Calculated properties

DyBi2O4I (P4/mmm), electrons by hybrid DFT (HSE06) -> thermopower at 300 K for a doping level of 1e+18 cm⁻³ -316 uV/K, thermopower at 300 K for a doping level of 1e+19 cm⁻³ -138 uV/K, thermopower at 300 K for a doping level of 1e+20 cm⁻³ -36 uV/K